## Y2MnZrS6 [R3, no. 146], magnetic ordering: UUD
r2SCAN results
magnetization M: 0.17 μ_B/atom

## CuZn2P2O8 [P-1], -3.6% biaxial strain in the (100) plane
PBEsol+U results
magnetization M: 0.08 μ_B/atom

## paramelaconite (Cu4O3), ε_[100] = +1.5%, uniaxial
r2SCAN results
magnetization M: 0.28 μ_B/atom

## GdNiSb2 [P4/nmm, no. 129]
r2SCAN results
magnetization M: 1.78 μ_B/atom

## MnPd8 [I4/mmm], -0.5% biaxial strain in the (110) plane
HSE12 results
magnetization M: 0.81 μ_B/atom

## HfMn3Ga8 [P3m1, no. 156], under 3 GPa
r2SCAN results
magnetization M: 0.91 μ_B/atom

## Ti5Co [P4/mmm, no. 123]
r2SCAN results
magnetization M: 0.06 μ_B/atom

## CaFeSi2 [Cmcm], at 5 GPa
PBEsol results
magnetization M: 0.00 μ_B/atom

## Sc3CoPt2 [P4/mmm], -1.5% biaxial strain in the (001) plane
SCAN results
remark: doubtful
magnetization M: 0.17 μ_B/atom

## Fe2AgIn3 [P4/mmm, no. 123]
PBEsol results
magnetization M: 0.69 μ_B/atom

## MgMnCoPt [F-43m]
HSE12 results
magnetization M: 1.47 μ_B/atom

## MgMnRh2 [Fm-3m, no. 225]
r2SCAN results
remark: not the ground state
magnetization M: 1.04 μ_B/atom

## B2 NiMn [Pm-3m]
LDA (VWN) results
magnetization M: 2.12 μ_B/atom

## Fe2CoMn3 [P2/m, no. 10], under 12 GPa
HSE06 results
magnetization M: 0.00 μ_B/atom

## YMnC2 [Cmcm], spins parallel
LDA results
magnetization M: 0.36 μ_B/atom

## Cu2MnHfS4 [I-42m, no. 121], (010) in-plane biaxial strain of -1%
vdW-DF-C09 results
magnetization M: 0.00 μ_B/atom

## TiFePtNi [P4mm, no. 99]
PBEsol results
magnetization M: 0.65 μ_B/atom

## In2PbFeCl6 [R-3, no. 148], uniaxial ε_[11-20] = -2.4%, ε_⊥ = 0
r2SCAN results
magnetization M: 0.40 μ_B/atom

## Rb2FeO4 [Cmcm], spins alternating (001) planes
PBEsol+U results
magnetization M: 0.00 μ_B/atom

## RuCo4Ir3 [Pmmm]
r2SCAN results
magnetization M: 0.77 μ_B/atom

## CrMoN2 [P4/mmm, no. 123]
LDA+SOC results
magnetization M: 0.45 μ_B/atom

## Sc4IrCo [P4/mmm]
PBEsol results
magnetization M: 0.11 μ_B/atom

## Co2Ni7 [P-31m]
LDA+SOC results
magnetization M: 0.82 μ_B/atom

## FeCo3Ni3 [I4mm, no. 107]
HSE06 results
magnetization M: 1.60 μ_B/atom